Simulation summary

intermetallic Cu3Bi (space group P63/mmc) by PET-OMAD-S (machine-learned potential) (remark: without LO-TO splitting) => ω_max(Γ) 217 cm-1